Computed values

Mg14ZnMnO16 [P4/mmm]
functional: r2SCAN+U
electron density-of-states effective mass: 0.37 m0
electron effective density of states (Nc) at 300 K: 5.6e+18 cm⁻³
separation between the lowest conduction band and the next one of the same spin: 1.37 eV
hole effective mass mp*: 3.2 m0
hole density-of-states effective mass: 6.6 m0
NV (300 K): 4.2e+20 cm⁻³

Ti6Al2Ge [P-62m]
functional: r2SCAN meta-GGA
formation energy per atom: -0.41 eV atom⁻¹

FeCo4 [C2/m]
functional: r2SCAN meta-GGA
11 component of the elastic stiffness tensor in Voigt notation: 394 GPa
12 component of the elastic stiffness tensor in Voigt notation: 119 GPa
13 component of the elastic stiffness tensor in Voigt notation: 96.9 GPa
22 component of the elastic stiffness tensor in Voigt notation: 376 GPa
23 component of the elastic stiffness tensor in Voigt notation: 110 GPa
33 component of the elastic stiffness tensor in Voigt notation: 403 GPa

Y3SiTe2 [Immm]
functional: r2SCAN+rVV10
incompressibility: 67 GPa

CaBi2O4 [R3m]
functional: r2SCAN meta-GGA
mean Ca Bader volume: 13.3 Å³
mean Bi Bader volume: 19.6 Å³
mean O Bader volume: 17.1 Å³

Nb3V8In [P3m1]
functional: r2SCAN meta-GGA
formation energy per atom: -0.01 eV atom⁻¹

Sr2InBi4 [P-4m2]
functional: r2SCAN+rVV10
average net Bader charge per Sr atom: 1.38 e
average net Bader charge per In atom: 0.23 e
average net Bader charge per Bi atom: -0.75 e

Li2FeAlO4 [Pc]
functional: r2SCAN+U shifted to the HSE06 gap
optical absorption edge at 1 μm⁻¹ (direct transitions only): 4.87 eV
calculated absorption edge offset above Eg: 0.08 eV
optical absorption edge at 10 μm⁻¹ (direct transitions only): 5.26 eV
absorption coefficient at 589 nm from direct transitions: 0.00 per μm
theoretical maximum power conversion efficiency of a 0.5 μm thick solar cell from direct absorption: 0.0 %

Th6As2P3S [C2/m]
functional: r2SCAN+rVV10
Th 6d contribution to N(EF) in states per eV per Th atom: 0.57
Th 5f contribution to N(EF) in states per eV per Th atom: 0.36
As 4s contribution to N(EF) in states per eV per As atom: 0.003
As 4p contribution to N(EF) in states per eV per As atom: 0.091
P 3p contribution to N(EF) in states per eV per P atom: 0.077
S 3p contribution to N(EF) in states per eV per S atom: 0.047

Zn2Ga6Sn [C2/m]
functional: r2SCAN meta-GGA
dNN(Ga–Ga): 2.62 Å
shortest Zn–Ga bond length: 2.64 Å
shortest Ga–Sn bond length: 2.95 Å

Ba8Rh2Au [C2/m]
functional: r2SCAN+rVV10
shortest Ba–Rh bond length: 2.80 Å
shortest Ba–Au bond length: 3.16 Å

Y2Si2O7 [Pnma]
functional: r2SCAN meta-GGA
valence-band separation Ev1 − Ev2: 0.00 eV

Ti8C3N4 [C2/m]
functional: r2SCAN meta-GGA
plasma frequency ωp: 3.65 eV
vF,rms: 4.52 ×10⁵ m/s
ρ·λ: 17.8 ×10⁻¹⁶ Ω m²
ωp,min: 3.49 eV
largest intraband plasma frequency: 3.79 eV
figure of merit ρλ along the optimal transport axis: 15.7 ×10⁻¹⁶ Ω m²

Ba2MgAu4In3 [P-4m2]
functional: r2SCAN meta-GGA
interband contribution to ε2 at 0.5 eV: 48
interband contribution to ε2 at 0.75 eV: 34
interband contribution to ε2 at 1 eV: 31
interband contribution to ε2 at 1.25 eV: 27
interband contribution to ε2 at 1.5 eV: 24
interband contribution to ε2 at 2 eV: 17

KMnSe2 [P-1]
functional: r2SCAN meta-GGA
remark: With all its spins parallel, the crystal lies 47 meV per spin above this order in r2SCAN+rVV10, which is far less than in the model. So its spins don't follow the model, and none of these values can be relied on
mean-field estimate of the ordering temperature: 796 K
Curie–Weiss temperature: -906 K

SrCuInP2 [C2/m]
functional: r2SCAN meta-GGA
46 component of the elastic stiffness tensor in Voigt notation: 3.4 GPa

FeAuO4 [I4_1md]
functional: r2SCAN+U
shortest Fe–O bond length: 1.96 Å
shortest Au–O bond length: 1.99 Å

CaGa2Al4 [P4_2/mnm]
functional: r2SCAN meta-GGA
incompressibility: 70 GPa

Y2IrPd3Ge4 [P-4m2]
functional: r2SCAN meta-GGA
calculated energy band gap: 0.00 eV

SrBi2S4 [Pnma]
functional: r2SCAN shifted to the HSE06 gap + SOC
real part of the refractive index for E ∥ a at 589 nm: 3.79
refractive index n along [010] at λ = 589 nm: 3.90
index of refraction along c at a wavelength of 589 nm: 4.17

Zr2TeSe [P4mm]
functional: r2SCAN meta-GGA
average net Bader charge per Zr atom: 1.16 e
average net Bader charge per Te atom: -1.06 e
average net Bader charge per Se atom: -1.26 e

BaSrAuSb [F-43m]
functional: r2SCAN+rVV10
number of 5p electrons per antimony atom in filled states: 4.8
Sb 5p-band center vs. VBM (occupied states): -1.35 eV

EuLu2Po4 [P2/m]
functional: r2SCAN+rVV10
average net Bader charge per Eu atom: 1.36 e
average net Bader charge per Lu atom: 1.74 e
average net Bader charge per Po atom: -1.21 e

Sr2CuTaO6 [Fm-3m]
functional: r2SCAN meta-GGA
volume: 12.2 Å³ per atom